Calculated properties

Task: estimate the DFT-r2SCAN result for Gd2RuO5 (space group P42/m).
Answer: atomic volume 14 Å³/atom

Q: What does DFT-r2SCAN give for MnNb12O11 (space group I4/mmm)?
A: The density ρ is 7.19 g/cm³, the decomposition energy (negative if stable) is 242 meV/atom, the energy of cohesion is 6.45 eV/atom and the total DOS at the Fermi energy is 0.36 per eV per atom.

Q: What does DFT-r2SCAN give for Ca2SnSiTe6 (space group I-42m)?
A: The net magnetic moment μ is 0.0 μB per atom.

Q: What does DFT-r2SCAN give for TaGa2Ge2 (space group Pmma)?
A: The formation energy per atom is -0.1 eV/atom.

Q: What does r2SCAN+U give for LiCrB2O5(OH) (space group P-1)?
A: The bulk modulus K is 131 GPa.

Task: estimate the r2SCAN+rVV10 result for CsRbCu4F12 (space group I-4m2).
Answer: density ρ 4.50 g/cm³, decomposition energy (negative if stable) 1 meV/atom and energy of cohesion 3.76 eV/atom

Task: estimate the DFT-r2SCAN result for Al2ZrO5 (space group Pbam).
Answer: modulus of rigidity 67 GPa and Young's modulus of elasticity 178 GPa

Task: estimate the r2SCAN+U+rVV10 result for Bi2CoSnO6 (space group P21/c).
Answer: density ρ 8.75 g/cm³ and decomposition energy (negative if stable) 47 meV/atom

Q: What does DFT-PBEsol give for the (111) NiPd2Cu surface (space group P4/mmm)?
A: The work function φ is 5.2 eV.

Task: estimate the DFT-r2SCAN result for TiNbMn4Sb2 (space group P4/mmm).
Answer: bulk modulus K 70 GPa

Task: estimate the GW (G₀W₀@r2SCAN) result for K3Sr7V3O12(SO4)3F2 (space group P3) (start: r²SCAN).
Answer: calculated energy gap 7.2 eV

Task: estimate the DFT-r2SCAN result for Nb2Mo2O11 (space group Cm).
Answer: density ρ 4.35 g/cm³, decomposition energy (negative if stable) 20 meV/atom and energy of cohesion 6.13 eV/atom

Q: What does DFT-r2SCAN give for Co8Sn (space group I4/mmm)?
A: The largest atom-resolved magnetic moment is 1.90 Bohr magnetons, the μ_0M_s is 1.55 T, the absolute spin polarisation at the Fermi level is 50 % and the magnetic energy difference ΔE = E_other − EFM (lowest-energy other order) is 149 meV per magnetic atom.

Q: What does DFT-HSE06 give for Gd2Ge2O7 (space group P1)?
A: The calculated smallest valence-to-conduction band separation at the same k-point is 5.21 eV and the calculated band gap with SOC is 5.21 eV.

Task: estimate the DFT-r2SCAN result for Ca2OSe (space group Pnma).
Answer: net magnetic moment μ 0.0 μB per atom

Task: estimate the DFT-r2SCAN result for Sc2HfN (space group R-3m).
Answer: atomic volume 17 Å³/atom

Task: estimate the DFT-r2SCAN result for BaMg2P2 (space group P-3m1).
Answer: modulus of rigidity 41 GPa and Young's modulus of elasticity 98 GPa

Task: estimate the r2SCAN+rVV10 result for Sn2VO4F (space group P21/c).
Answer: atomic volume 13 Å³/atom

Task: estimate the DFT-r2SCAN result for SrFe5Ni4Si4 (space group I4/mcm).
Answer: bulk modulus K 144 GPa

Q: What does r2SCAN+U give for Bi3FeO6 (space group Cmc21)?
A: The spin-spiral stabilization energy relative to the most stable collinear configuration is 0.0 meV per magnetic atom, the spin-spiral turn angle between the closest neighbors that turn, measured from collinear alignment is 0.00 ° and the spin-spiral rotation angle per unit length is 0 ° per nm.

Q: What does derived from the RPA on the spins' coupling (on r2SCAN+U's orbitals) give for Tb2CuO4 (space group Cmce)?
A: The RPA energy of the ferromagnetic state relative to the most stable antiparallel order is 184 meV per magnetic atom.

Task: estimate the DFT-r2SCAN result for the (102) Fe5SiB2 surface (space group I4/mcm).
Answer: surface energy σ 2.4 J/m^2

Q: What does DFT-r2SCAN give for Zr2W2Mn3 (space group P6/mmm)?
A: The atomic volume is 16 Å³/atom.

Q: What does r2SCAN+rVV10 give for BiRu2O5 (space group Pnma)?
A: The largest atom-resolved magnetic moment is 0.13 Bohr magnetons, the μ_0M_s is 0.00 T and the absolute spin polarisation at the Fermi level is 0.00 %.